Calculated properties

Sb-doped SiGe (F-43m, 3.7×10²⁰ cm⁻³, 1.56% of Si sites substituted), neutral dopants arranged periodically in an ordered alloy, fixed undoped r2SCAN cell, without spin-orbit interaction; HSE06 on r²SCAN geometries (remark: not checked against measurements); ratio of doped to pristine band group velocity at the Fermi level, with supercell folding corrected for: 1; unfolded-band spectral weight at k_F: 97 %; Sb contribution to the band at the Fermi level: 3.4 %; projected weight of the undoped band on the atom to be replaced, at the Fermi surface: 0.7 %
2H-MoSe2:Nb (P63/mmc, 12.5% Mo-site substitution, [Nb] = 2.0×10²¹ cm⁻³), bulk layered structure, periodically repeated neutral impurities, r2SCAN+rVV10 lattice of the pure host, spin-orbit coupling not included; HSE06 on r²SCAN+rVV10 geometries (remark: not checked against measurements); ratio of doped to pristine band group velocity at the Fermi level, with supercell folding corrected for: 1.05; unfolded-band spectral weight at k_F: 90 %; Nb contribution to the band at the Fermi level: 7.3 %; projected weight of the undoped band on the atom to be replaced, at the Fermi surface: 9.2 %
ZnO (P63mc) with Hf on 2.78% of the Zn sites (1.2×10²¹ cm⁻³), periodic array of neutral dopants, at the undoped r2SCAN lattice, no spin-orbit coupling; TASK on r²SCAN geometries (remark: not checked against measurements); ratio of doped to pristine band group velocity at the Fermi level, with supercell folding corrected for: 0.99; unfolded-band spectral weight at k_F: 97 %; Hf contribution to the band at the Fermi level: 1.2 %; projected weight of the undoped band on the atom to be replaced, at the Fermi surface: 1.2 %
GaAs (F-43m) with Se on 3.7% of the As sites (8.1×10²⁰ cm⁻³), periodic array of neutral dopants, at the undoped r2SCAN lattice, no spin-orbit coupling; TASK on r²SCAN geometries (remark: not checked against measurements); ratio of doped to pristine band group velocity at the Fermi level, with supercell folding corrected for: 0.96; unfolded-band spectral weight at k_F: 95 %; Se contribution to the band at the Fermi level: 4.3 %; projected weight of the undoped band on the atom to be replaced, at the Fermi surface: 1.4 %
InP (F-43m) with Ge on 3.7% of the P sites (7.3×10²⁰ cm⁻³), periodic array of neutral dopants, at the undoped r2SCAN+rVV10 lattice, no spin-orbit coupling; r2SCAN (remark: not checked against measurements; the mass is rough, as the band is strongly mixed); ratio of doped to pristine band group velocity at the Fermi level, with supercell folding corrected for: 0.98
tetragonal SnO2 (P42/mnm) with 6.25% of the Sn atoms replaced by Mo (1.7×10²¹ cm⁻³), neutral dopants in a periodic supercell, undoped r2SCAN lattice parameters, without SOC; TASK on r²SCAN geometries (remark: not checked against measurements); folding-corrected conduction band slope dE/dk relative to the undoped band's, at the energy one electron per dopant would fill up to: 0.90; unfolded conduction-band spectral weight at the Fermi level expected for one electron per dopant: 84 %; proportion of conduction-band wavefunction weight on Mo sites at E_F assuming one electron per dopant: 5.8 %; host CB weight on the substitution site before doping (at E_F for one electron per dopant): 3.3 %
3C-SiC (F-43m) with As on 1.56% of the Si sites (7.6×10²⁰ cm⁻³), periodic array of neutral dopants, at the undoped r2SCAN lattice, no spin-orbit coupling; LAK on r²SCAN geometries (remark: not checked against measurements); ratio of doped to pristine band group velocity at the Fermi level, with supercell folding corrected for: 1; unfolded-band spectral weight at k_F: 99 %; As contribution to the band at the Fermi level: 2.6 %; projected weight of the undoped band on the atom to be replaced, at the Fermi surface: 1.2 %
In-doped SiGe (F-43m, 7.3×10²⁰ cm⁻³, 3.12% of Si sites substituted), neutral dopants arranged periodically in an ordered alloy, fixed undoped r2SCAN cell, without spin-orbit interaction; TASK on r²SCAN geometries (remark: not checked against measurements); ratio of doped to pristine band group velocity at the Fermi level, with supercell folding corrected for: 0.97; unfolded-band spectral weight at k_F: 79 %; In contribution to the band at the Fermi level: 6.8 %; projected weight of the undoped band on the atom to be replaced, at the Fermi surface: 1.2 %
InP (F-43m) with 6.25% of the In atoms replaced by Mg (1.2×10²¹ cm⁻³), non-SOC calculation, ordered array of charge-neutral dopants, undoped r2SCAN+rVV10 cell parameters; r2SCAN (remark: not checked against measurements); ratio of doped to pristine band group velocity at the Fermi level, with supercell folding corrected for: 0.94; unfolded-band spectral weight at k_F: 95 %; Mg contribution to the band at the Fermi level: 0.7 %; projected weight of the undoped band on the atom to be replaced, at the Fermi surface: 1.7 %
InAs (F-43m) with 6.25% of the As atoms replaced by Te (1.1×10²¹ cm⁻³), non-SOC calculation, ordered array of charge-neutral dopants, undoped r2SCAN+rVV10 cell parameters; r2SCAN (remark: not checked against measurements); ratio of doped to pristine band group velocity at the Fermi level, with supercell folding corrected for: 1; unfolded-band spectral weight at k_F: 98 %; Te contribution to the band at the Fermi level: 2.8 %; projected weight of the undoped band on the atom to be replaced, at the Fermi surface: 2.8 %
Zn-doped GaAs (F-43m, 6.9×10²⁰ cm⁻³, 3.12% of Ga sites substituted), neutral dopants in a periodic supercell, undoped r2SCAN lattice parameters, without SOC; TASK on r²SCAN geometries (remark: not checked against measurements); ratio of doped to pristine band group velocity at the Fermi level, with supercell folding corrected for: 0.99; unfolded-band spectral weight at k_F: 95 %; Zn contribution to the band at the Fermi level: 2.4 %; projected weight of the undoped band on the atom to be replaced, at the Fermi surface: 0.8 %
crystalline InGaZnO4 (R3m) at a substitutional Hf doping level of 1.4×10²¹/cm³ (In-site fraction 11.1%), ordered uncharged dopants of point symmetry m, crystal with separate gallium and zinc layers, r2SCAN-optimized lattice of the undoped material, spin-orbit effects ignored; TASK on r²SCAN geometries (remark: not checked against measurements; another form is close in energy, and other methods may prefer it); ratio of doped to pristine band group velocity at the Fermi level, with supercell folding corrected for: 0.97; unfolded-band spectral weight at k_F: 97 %; Hf contribution to the band at the Fermi level: 1.1 %; projected weight of the undoped band on the atom to be replaced, at the Fermi surface: 2.8 %